ε-InSe (P-6m2), Mo substituting for In (site 2 of 2), 1 in 16 | rVV10 | ΔE_sub: 2.60 eV
Al₆BAs₇ (R3m, No. 160), gallium incorporated on the boron sublattice (Ga_B), sublattice concentration 1/4 | DFT-r2SCAN | ΔE_sub: -2.40 eV
TiPt₂S₅Se (P3m1, No. 156), antimony incorporated on the selenium sublattice (Sb_Se), sublattice concentration 1/4 | DFT (LDA) (remark: doubtful: it includes the strain energy of another functional's geometry) | ΔE_sub: 1.29 eV
Ta₃Si (P1, No. 1), scandium incorporated on the tantalum sublattice (Sc_Ta) (4-fold site), sublattice concentration 1/24 | r2SCAN+D3(BJ)-ATM (remark: doubtful: it includes the strain energy of another functional's geometry) | ΔE_sub: 0.06 eV
Ta5S8, Nb substituting for Ta (site 1 of 3) in a sheet, 1 in 10 | DFT-PBEsol | ΔE_sub: -0.41 eV
H₄CdCN₂OCl₂ (P-1, No. 2), bromine incorporated on the chlorine sublattice (Br_Cl) (2-fold site), sublattice concentration 1/8 | HSE06+D3(BJ) | ΔE_sub: 0.26 eV
Ba2SrCaSe4 (P2/m), S substituting for Se (next to 3 Ba, 2 Ca and 1 Sr), 1 in 24 | PET-OMat-S+D3(BJ) (machine-learned potential) | ΔE_sub: -0.28 eV
Cs₃LaI₆ (P4₂/m, No. 84), rubidium incorporated on the cesium sublattice (Rb_Cs) (next to 2 Cs and 8 I), sublattice concentration 1/12 | DFT (LDA) (remark: doubtful: it includes the strain energy of another functional's geometry) | ΔE_sub: 0.22 eV
Mg₂CdZn₂O₅ (I-4m2, No. 119), antimony incorporated on the cadmium sublattice (Sb_Cd), sublattice concentration 1/5 | r2SCAN-L (remark: doubtful: it includes the strain energy of another functional's geometry) | ΔE_sub: 1.87 eV
phi-AgIn2 (I4/mcm), Ir substituting for In, 1 in 16 | r2SCAN+SOC (remark: doubtful: it includes the strain energy of another functional's geometry) | ΔE_sub: 0.62 eV
titanium disulfide (P-3m1, No. 164), copper incorporated on the titanium sublattice (Cu_Ti), sublattice concentration 1/9 | r2SCAN+D3(BJ) | ΔE_sub: 5.71 eV
Ti₉NbZn₂ (P4/mmm, No. 123), hafnium incorporated on the titanium sublattice (Hf_Ti) (site 2 of 4), sublattice concentration 1/18 | SG4 (remark: doubtful: it includes the strain energy of another functional's geometry) | ΔE_sub: 0.19 eV
MnIr₃Al₂ (P-3m1, No. 164), mercury incorporated on the aluminum sublattice (Hg_Al), sublattice concentration 1/12 | SevenNet-0 (machine-learned potential) | ΔE_sub: 3.49 eV
Y₃Cu₈Ga (Cm, No. 8), silver incorporated on the copper sublattice (Ag_Cu) (site 2 of 4), sublattice concentration 1/24 | DFT-HSE06 (remark: doubtful: it includes the strain energy of another functional's geometry) | ΔE_sub: 0.09 eV
Nb5WC3 (P3m1), Ta substituting for W, 1 in 4 | vdW-DF (remark: doubtful: it includes the strain energy of another functional's geometry) | ΔE_sub: -0.86 eV
Mg₂Sc₂Au₃Zn (P-4m2, No. 115), indium incorporated on the magnesium sublattice (In_Mg), sublattice concentration 1/8 | r2SCAN+SOC (remark: doubtful: it includes the strain energy of another functional's geometry) | ΔE_sub: 0.21 eV
cubic hafnium(IV) nitride, copper incorporated on the hafnium sublattice (Cu_Hf), sublattice concentration 1/12 | DFT-r2SCAN (remark: doubtful) | ΔE_sub: 7.84 eV
SrAgZn₂In (C2, No. 5), lithium incorporated on the silver sublattice (Li_Ag), sublattice concentration 1/5 | vdW-DF3-opt2 | ΔE_sub: 0.20 eV
BeZn3Se4 (I-42m), B substituting for Be, 1 in 4 | DFT-PBEsol | ΔE_sub: 3.38 eV
CaYAgS3 (C2/m), Bi substituting for S (next to 4 Ag and 2 Y), 1 in 18 | DFT (LDA) (remark: doubtful: it includes the strain energy of another functional's geometry) | ΔE_sub: 2.90 eV
L12 Pt₃In, silver incorporated on the platinum sublattice (Ag_Pt), sublattice concentration 1/24 | DFT-r2SCAN | ΔE_sub: 0.40 eV
1T-vanadium diselenide (P-3m1, No. 164), zirconium incorporated on the vanadium sublattice (Zr_V), sublattice concentration 1/9 | DFT (LDA) (remark: not the ground state; doubtful: it includes the strain energy of another functional's geometry) | ΔE_sub: -1.99 eV
CaMgP (I4/mmm, No. 139), zinc incorporated on the magnesium sublattice (Zn_Mg), sublattice concentration 1/10 | r2SCAN+SOC (remark: doubtful: it includes the strain energy of another functional's geometry) | ΔE_sub: 0.46 eV
MoNiCu₂ (P4mm, No. 99), platinum incorporated on the nickel sublattice (Pt_Ni), sublattice concentration 1/8 | DFT-r2SCAN | ΔE_sub: -0.54 eV